First-principles data

* 4-atom ruthenium nucleus on the clean TiN(100) surface, unreacted with the surface: PBEsol (remark: the same calculation in r2SCAN+rVV10 missed its lab check) energy of the heaped or upright form less the flat-lying form 0.70 eV
* Ir_5 cluster on the clean W-terminated WC(0001) surface, unreacted with the surface: RPBE (remark: the same calculation in r2SCAN+rVV10 missed its lab check; a larger cell may hold a lower, longer shape) energy of the heaped or upright form less the flat-lying form 2.63 eV
* cluster of 4 Cu atoms on Rh(111), unreacted with the surface: PBEsol (remark: the same calculation in r2SCAN+rVV10 missed its lab check) energy of the heaped or upright form less the flat-lying form 0.94 eV
* cluster of 5 In atoms on W(110), unreacted with the surface: RPBE (remark: the same calculation in r2SCAN+rVV10 missed its lab check) energy of the heaped or upright form less the flat-lying form 0.68 eV
* Ir_2 on single-layer MoTe<sub>2</sub>, unreacted with the surface: HSE06+D3(BJ)//r²SCAN+rVV10 (remark: the same calculation in r2SCAN+rVV10 missed its lab check; rests on an intact structure that is metastable against reacting with the surface) energy of the heaped or upright form less the flat-lying form 0.30 eV
* 5-atom ruthenium nucleus on the clean TaC(100) surface, unreacted with the surface: r²SCAN+rVV10 (remark: this method missed its lab check) energy of the heaped or upright form less the flat-lying form -0.25 eV
* Al6/4H-SiC(0001):H (one H on each top-layer Si), unreacted with the surface: HSE06+D3(BJ)//r²SCAN+rVV10 (remark: the same calculation in r2SCAN+rVV10 missed its lab check; a larger cell may hold a lower, longer shape) energy of the heaped or upright form less the flat-lying form -0.79 eV
* 5-atom rhodium nucleus on the clean NiAl(110) surface, unreacted with the surface: r²SCAN+rVV10 (remark: this method missed its lab check) energy of the heaped or upright form less the flat-lying form 1.19 eV
* Nb_2 on single-layer WSe<sub>2</sub>, unreacted with the surface: rev-vdW-DF2 (remark: the same calculation in r2SCAN+rVV10 missed its lab check) energy of the heaped or upright form less the flat-lying form 0.44 eV
* cluster of 2 Co atoms on a single layer of 1T-PtSe<sub>2</sub>, unreacted with the surface: HSE06+D3(BJ)//r²SCAN+rVV10 (remark: the same calculation in r2SCAN+rVV10 missed its lab check; rests on an intact structure that is metastable against reacting with the surface) energy of the heaped or upright form less the flat-lying form 0.60 eV
* Co_2 on single-layer MoSe<sub>2</sub>, unreacted with the surface: PBEsol (remark: the same calculation in r2SCAN+rVV10 missed its lab check; an atom lies within the surface; rests on an intact structure that is metastable against reacting with the surface; the flat form isn't level) energy of the heaped or upright form less the flat-lying form 1.03 eV
* a 5-atom W cluster on α-cristobalite SiO2(101) with 4.9 NH2 per nm², unreacted with the surface: r²SCAN+rVV10 (remark: this method missed its lab check; may include a change of the surface itself; rests on an intact structure that is metastable against reacting with the surface; the surface is metastable, as it has a lower form) energy of the heaped or upright form less the flat-lying form -3.79 eV
* cluster of 6 W atoms on adsorbate-free Si(100) in the p(2×2) buckled-dimer reconstruction, unreacted with the surface: r²SCAN+rVV10 (remark: this method missed its lab check; an atom lies within the surface; rests on an intact structure that is metastable against reacting with the surface; the flat form isn't level) energy of the heaped or upright form less the flat-lying form -1.84 eV
* 4-atom gold nucleus on the clean α-Al<sub>2</sub>O<sub>3</sub>(0001) surface, unreacted with the surface: r²SCAN+rVV10 (remark: this method missed its lab check; the flat form isn't level) energy of the heaped or upright form less the flat-lying form 0.19 eV
* 4-atom tin nucleus on the clean AlN(10-10) surface, unreacted with the surface: rev-vdW-DF2 (remark: the same calculation in r2SCAN+rVV10 missed its lab check) energy of the heaped or upright form less the flat-lying form 0.99 eV
* Cu_5 on single-layer WS<sub>2</sub>, unreacted with the surface: rev-vdW-DF2 (remark: the same calculation in r2SCAN+rVV10 missed its lab check; the flat form isn't level) energy of the heaped or upright form less the flat-lying form -0.06 eV
* a 6-atom Ag cluster on Ru(0001), unreacted with the surface: PBEsol (remark: the same calculation in r2SCAN+rVV10 missed its lab check) energy of the heaped or upright form less the flat-lying form 0.70 eV
* 5-atom antimony cluster on the bare (001) face of β-Mo<sub>2</sub>N, unreacted with the surface: PBEsol (remark: the same calculation in r2SCAN+rVV10 missed its lab check; a much lower form may have been missed) energy of the heaped or upright form less the flat-lying form 1.50 eV
* 6-atom aluminum nucleus on the clean ZrN(100) surface, unreacted with the surface: r²SCAN+rVV10 (remark: this method missed its lab check) energy of the heaped or upright form less the flat-lying form 0.67 eV
* a 5-atom Ti cluster on Cu(100), unreacted with the surface: RPBE (remark: the same calculation in r2SCAN+rVV10 missed its lab check) energy of the heaped or upright form less the flat-lying form -0.03 eV
* cluster of 2 Au atoms on adsorbate-free Ge(100) in the p(2×2) buckled-dimer reconstruction, unreacted with the surface: PBEsol (remark: the same calculation in r2SCAN+rVV10 missed its lab check; may include a change of the surface itself) energy of the heaped or upright form less the flat-lying form 1.54 eV
* a 3-atom Mo cluster on θ-TaN(0001), with a full layer of NH in the places of the next N, unreacted with the surface: PBEsol (remark: the same calculation in r2SCAN+rVV10 missed its lab check; rests on an intact structure that is metastable against reacting with the surface; an idealized termination) energy of the heaped or upright form less the flat-lying form -2.52 eV
* Al_5 on clean tetragonal W<sub>2</sub>N(001) (β-Mo<sub>2</sub>N structure), unreacted with the surface: RPBE (remark: the same calculation in r2SCAN+rVV10 missed its lab check; the surface is metastable, as it has a lower form) energy of the heaped or upright form less the flat-lying form 0.80 eV
* cluster of 6 Rh atoms on Pt(111), unreacted with the surface: r²SCAN+rVV10 (remark: this method missed its lab check; includes a change of the slab's own moment; its magnetic state differs between methods) energy of the heaped or upright form less the flat-lying form 0.75 eV